DFT results

zinc blende InP, vacancy on the phosphorus sublattice, at the defect's most favorable μ limit; r2SCAN+rVV10 with HSE06 band edges (remark: further charges may be stable); formation energy with Fermi level in mid gap: 2.00 eV
CsMgH3 in R-3m, rhombohedral, potassium substituting for cesium, 3a position, fractional coordinates 0, 0, 0, equilibrated with the crystal's decomposition phases; r2SCAN with HSE06 band edges (remark: further charges may be stable); formation energy with Fermi level in mid gap: 0.27 eV
tetragonal PtS, copper interstitial, at the defect's most favorable μ limit; r2SCAN with HSE06 band edges; formation energy with Fermi level in mid gap: 1.23 eV
MgAl2S4 in R-3m, Si on Al's site, in the growth that favours it most; r2SCAN+rVV10 with HSE06 band edges; formation energy with Fermi level in mid gap: 1.34 eV
wurtzite ZnO in P63mc, hexagonal, nitrogen substituting for oxygen, at the defect's most favorable μ limit; r2SCAN with HSE06 band edges; formation energy with Fermi level in mid gap: 2.41 eV
Y6SeO12 in R-3, rhombohedral, oxygen interstitial, in equilibrium with the host's decomposition products; r2SCAN with HSE06 band edges; formation energy with Fermi level in mid gap: 2.17 eV
Ag2GaBS4 in I-4, tetragonal, sulfur on the gallium site, at the defect's most favorable μ limit; r2SCAN with HSE06 band edges; formation energy with Fermi level in mid gap: 1.78 eV
clinopyroxene MgGeO3 in C2/c, monoclinic, chlorine substituting for oxygen, 8f site at (0.12, 0.26, 0.12), most favorable growth conditions for the defect; r2SCAN with HSE06 band edges; formation energy with Fermi level in mid gap: 1.43 eV
Al2BiSb in I-42d, tetragonal, vacancy on the antimony sublattice, at the defect's most favorable μ limit; r2SCAN+rVV10 with HSE06 band edges; formation energy with Fermi level in mid gap: 2.83 eV
Ag3PSe4 in Pmn21, orthorhombic, bromine substituting for selenium, 2a (0, 0.81, 0.07), allowed μi giving the lowest defect ΔHf; r2SCAN with HSE06 band edges; formation energy with Fermi level in mid gap: 1.36 eV
Ca4P6O19 in P-1, interstitial Ca, in the growth that favours it most; r2SCAN with HSE06 band edges (remark: further charges may be stable); formation energy with Fermi level in mid gap: 2.56 eV
CsHoCdTe3 in Cmcm, orthorhombic, vacancy on the cesium sublattice, at the defect's most favorable μ limit; r2SCAN+rVV10 with HSE06 band edges; formation energy with Fermi level in mid gap: 0.14 eV